[r2SCAN] HfNbC2 [P-3m1], on the lattice of TaNbC2: D(E) averaged from about 0.2 eV below to about 0.2 eV above E_F = 0.292 states/eV per atom, average v_F = 5.851 10⁵ m/s
[AM05] ScPd3 [Pm-3m], on the lattice of TiPd3: D(E) averaged from about 0.2 eV below to about 0.2 eV above E_F = 0.682 states/eV per atom, average v_F = 3.724 10⁵ m/s
[PBE] CaRh2P2 [I4/mmm]: D(E) averaged from about 0.2 eV below to about 0.2 eV above E_F = 0.608 states/eV per atom
[LDA] Heusler TiCu2In: D(E) averaged from about 0.2 eV below to about 0.2 eV above E_F = 0.466 states/eV per atom, average v_F = 4.546 10⁵ m/s
[r2SCAN] hexagonal NbB2, +1% uniaxial strain along [0001]: D(E) averaged from about 0.2 eV below to about 0.2 eV above E_F = 0.333 states/eV per atom, average v_F = 8.532 10⁵ m/s, intraband plasma frequency ω_p (isotropic average) = 8.711 eV, in-plane Drude plasma frequency = 8.630 eV, Drude plasma frequency for light polarized along c = 8.872 eV, mean ρ_0 × λ over crystal directions = 5.958 10⁻¹⁶ Ω m²
[r2SCAN] ε-ZrH2, -3.6% uniaxial strain along [100], other dimensions held: D(E) averaged from about 0.2 eV below to about 0.2 eV above E_F = 0.214 states/eV per atom, average v_F = 4.274 10⁵ m/s, intraband plasma frequency ω_p (isotropic average) = 3.768 eV, mean ρ_0 × λ over crystal directions = 18.35 10⁻¹⁶ Ω m², energy difference ΔE with respect to the unstrained lattice = 9.140 meV atom⁻¹, axial stress under uniaxial loading (tensile positive) = -8.680 GPa
[PBE+SOC] cubic LaH2, +3% biaxial strain in the (001) plane: D(E) averaged from about 0.2 eV below to about 0.2 eV above E_F = 0.331 states/eV per atom, average v_F = 4.915 10⁵ m/s
[r2SCAN] rock-salt TiN [Fm-3m]: D(E) averaged from about 0.2 eV below to about 0.2 eV above E_F = 0.409 states/eV per atom, average v_F = 7.300 10⁵ m/s, isotropic shear modulus μ (Hill approximation) = 200.2 GPa, Young's modulus E in the Hill approximation = 490.3 GPa, elastic stiffness constant C11 = 613.9 GPa, elastic stiffness constant C12 = 137.6 GPa; vs measured: shear modulus = 192 GPa (cubic), Young's modulus = 343 GPa, C11 = 631 GPa (cubic), C12 = 165 GPa (cubic)